Computed values

DFT-r2SCAN gives Ca1 Cu1 O3 Sr1 in C2/m, #12 an average on-site force constant of Sr of 139 N/m, an average on-site force constant of Ca of 122 N/m, an average on-site force constant of Cu of 245 N/m and an average on-site force constant of O of 140 N/m.
r²SCAN+rVV10 predicts that CrSBr in Pmmn has an average on-site force constant of Cr of 192 N/m, an average on-site force constant of S of 160 N/m and an average on-site force constant of Br of 85 N/m.
DFT-r2SCAN predicts that Li2O2 in P-6m2 has an average on-site force constant of Li of 76 N/m and an average on-site force constant of O of 195 N/m.
r²SCAN+U gives O6 Se2 V1 in P21/c, #14 an average on-site force constant of V of 368 N/m, an average on-site force constant of Se of 495 N/m and an average on-site force constant of O of 236 N/m.
DFT-r2SCAN predicts that Ag2 Al7 Y3 in R-3m, #166 has an average on-site force constant of Y of 109 N/m, an average on-site force constant of Ag of 86 N/m and an average on-site force constant of Al of 107 N/m.
r²SCAN+rVV10 gives AgMnInTe3 in Cm an average on-site force constant of Ag of 52 N/m, an average on-site force constant of Mn of 91 N/m, an average on-site force constant of In of 111 N/m and an average on-site force constant of Te of 107 N/m.
DFT-r2SCAN predicts that S4 Se4 Si1 V4 in F-43m, #216 has an average on-site force constant of V of 188 N/m, an average on-site force constant of Si of 210 N/m, an average on-site force constant of Se of 133 N/m and an average on-site force constant of S of 160 N/m.
DFT-r2SCAN gives Rh3 Te4 in C2/m, #12 an average on-site force constant of Rh of 120 N/m and an average on-site force constant of Te of 133 N/m.